Calculated properties

Formula	Symmetry	System	Method	Remark	Result
beta-Cr2N	P-31m	Al substituting for Cr, 1 in 18	r2SCAN	-	cell parameter a 4.744 angstrom; unit-cell parameter c 4.398 angstrom; change in cell volume per atom 0.436 %
BaI2O6	C2/c	Cs substituting for Ba, 1 in 4	r2SCAN	-	cell parameter a 12.98 angstrom; cell parameter along the b axis 7.716 angstrom; unit-cell parameter c 8.534 angstrom; average nearest-neighbor distance at the 10-coordinate dopant site 3.135 angstrom; change in cell volume per atom -0.238 %
Cu3Sn	Pm-3m	(111) surface, 8.8 Å film	LDA	doubtful: it includes the strain energy of another functional's geometry	surface energy 1.05 J/m2
Sn3PS4F3	R3	neutral H interstitial, 33-atom cell	r2SCAN	-	net μ_spin per cell 1 μ_B; largest atomic spin magnetic moment 0.176 μ_B
BiSnSbTe4	P2/m	atomically thin sheet, number of layers: 1	HISS	-	average electron effective mass 0.11 m0
In6Al2P5As3	P1	neutral P vacancy (site 3 of 5), 32-atom cell, from the pure elements	r2SCAN+D4	doubtful: it includes the strain energy of another functional's geometry	formation enthalpy 2.85 eV
InSc2F7	Cmmm	neutral fluorine self-interstitial (F(i)), cell size N_atoms = 30	PBEsol	-	net μ_spin per cell 1 μ_B; largest atomic spin magnetic moment 0.281 μ_B
(110)-oriented PtRhRu2 surface	P4mm	7.6 Å thick film	BEEF-vdW	-	surface energy 2.52 J/m2